Computed values

Q: What does PBEsol give for diffusion of the interstitial H along the Σ3 (111)[1-10] symmetric tilt grain boundary in rock-salt TiN (remark: not checked against measurements)?
A: The defect segregation energy with respect to bulk TiN (negative = bound) is -1.27 eV.